formula; symmetry; case; method; result
KPdPS4; P4_2/mnm; -; r2SCAN+rVV10; formation energy from the elements -0.72 eV per atom
MgAl2Te2Cl2; P3m1; -; r2SCAN+rVV10; formation energy from the elements -1.16 eV per atom
TiNbMo; Fmm2; -; DFT-PBE; V/N 16.9 Å^3/atom
KLaCo4P4; P4/mmm; -; PET-OMat, quasi-harmonic to first order (on a structure that the potential relaxed and DFT didn't); "αL (directional avg., 300 K, ML potential) 12.3 10⁻⁶/K; average linear CTE (300–1000 K, MLIP) 13.2 10⁻⁶/K; average Grüneisen parameter at 300 K from a machine-learning potential 1.00; lattice thermal expansion coefficient (1/a)(da/dT) at 300 K with an ML potential 12.2 10⁻⁶/K; b-axis CTE at 300 K (ML potential) 12.2 10⁻⁶/K; thermal expansion coefficient along the c axis at 300 K from a machine-learned potential 12.4 10⁻⁶/K"
cubic K2SiH6; -; compare: mixture; DFT (LDA); "volume V calculated within the local density approximation (LDA) 11.62 Å^3/atom; energy of formation ΔEf (DFT-LDA) -0.314 eV per atom"
Cs2BeP2; Cmc2_1; -; DFT (r2SCAN); V/N 29.0 Å^3/atom
RbBeF3; P2_12_12_1; -; DFT-PBE; net magnetization 0.00 μ_B/atom
Hf4V2O11; C2/m; -; DFT-PBE; net magnetization 0.24 μ_B/atom
Mn3O5; P-1; -; r2SCAN+U; "maximum on-site magnetic moment 4.12 μB; μ0M 0.00 T; energy change from FM to the most stable non-FM ordering -2 meV per magnetic atom"
ZrMoGe; P-62m; -; DFT (r2SCAN); net magnetization 0.26 μ_B/atom
K2YAuTe3; P6_3/mmc; -; DFT-PBE; "mass per unit volume 5.04 g/cm3; formation energy with respect to competing phases 13 meV atom⁻¹; energy of cohesion 3.41 eV per atom; density of states at the Fermi level 0.013 per eV per atom"
MnOs; Pm-3m; -; DFT (r2SCAN); bulk modulus B 260 GPa
PdS2Br6; C2; -; r2SCAN+rVV10; formation energy from the elements -0.11 eV per atom
CoO2; I-42d; -; r2SCAN+U; calculated direct gap Eg^dir 1.72 eV
Mn12F23; Imm2; -; r2SCAN+rVV10; "mass per unit volume 4.00 g/cm3; formation energy with respect to competing phases 46 meV atom⁻¹; energy of cohesion 4.59 eV per atom"
Fr2AuBr5; P4/mmm; -; DFT (r2SCAN); "mass per unit volume 5.38 g/cm3; formation energy with respect to competing phases 42 meV atom⁻¹; density of states at the Fermi level 0.32 per eV per atom"
Ba2NiAsO6; R-3m; -; r2SCAN+U; formation energy from the elements -2.19 eV per atom
Rb2PbCl6; Fm-3m; -; hybrid DFT (HSE06); calculated band gap 2.28 eV
Pt2SBr2; I-4m2; -; DD-r2SCANH with spin-orbit coupling; calculated band gap 1.80 eV
LiCaSi2; Pnma; -; DFT-PBE; "mass per unit volume 2.13 g/cm3; formation energy with respect to competing phases -15 meV atom⁻¹; energy of cohesion 3.57 eV per atom; density of states at the Fermi level 0.36 per eV per atom"
Na6Si2O7; P-1; -; DFT (r2SCAN); calculated band gap 4.28 eV
K5AuSb2; Pmmn; -; r2SCAN+rVV10; formation energy from the elements -0.43 eV per atom
SrAuGe; Imm2; -; DFT-PBE; calculated band gap 0.00 eV
Ti2TcNi; Fm-3m; -; DFT (r2SCAN); "mass per unit volume 7.44 g/cm3; formation energy with respect to competing phases 17 meV atom⁻¹; energy of cohesion 5.57 eV per atom; density of states at the Fermi level 0.76 per eV per atom"